Computed values

- tetragonal Ba2NiZn4 in I4/mmm: r2SCAN mean atoms-in-molecules (AIM) basin volume for Ba 31.7 Å3, mean atoms-in-molecules (AIM) basin volume for Ni 16.8 Å3, mean atoms-in-molecules (AIM) basin volume for Zn 27.2 Å3
- tetragonal Sr3MgIn2 in P4/mmm: r2SCAN mean atoms-in-molecules (AIM) basin volume for Sr 23.0 Å3, mean atoms-in-molecules (AIM) basin volume for Mg 44.5 Å3, mean atoms-in-molecules (AIM) basin volume for In 46.7 Å3
- triclinic Mn3Cr2V(PO4)6 in P1: r2SCAN+U mean atoms-in-molecules (AIM) basin volume for Mn 8.4 Å3, mean atoms-in-molecules (AIM) basin volume for Cr 8.8 Å3, mean atoms-in-molecules (AIM) basin volume for V 6.9 Å3, mean atoms-in-molecules (AIM) basin volume for P 2.8 Å3, mean atoms-in-molecules (AIM) basin volume for O 14.7 Å3
- AgFeF5 in C2/c: r2SCAN+U mean atoms-in-molecules (AIM) basin volume for Ag 16.2 Å3, mean atoms-in-molecules (AIM) basin volume for Fe 7.1 Å3, mean atoms-in-molecules (AIM) basin volume for F 15.1 Å3